First-principles data

rev-vdW-DF2 predicts that CCHCCHO adsorbed on the Mo(321) surface has a shortest C-Mo distance (adsorbate C, surface Mo) of 2.16 Å, a shortest O-Mo distance (adsorbate O, surface Mo) of 2.08 Å, a max. C-C bond length (adsorbate) of 1.45 Å, an internal C-H bond length of the adsorbate of 1.10 Å and an internal C-O bond length of the adsorbate of 1.38 Å.